Q: What does r2SCAN give for IrLiSe2 (P-3m1)?
A: The total magnetic moment per atom is 0.00 Bohr magnetons per atom.

Q: What does r2SCAN give for PbPd2Ca5 (I4/mcm)?
A: The total magnetic moment per atom is 0.00 Bohr magnetons per atom.

Task: estimate the r2SCAN result for CuBiS2 (P3m1).
Answer: total magnetic moment per atom 0.00 Bohr magnetons per atom

Task: estimate the r2SCAN result for ZnMo2O7 (P21).
Answer: total magnetic moment per atom 0.00 Bohr magnetons per atom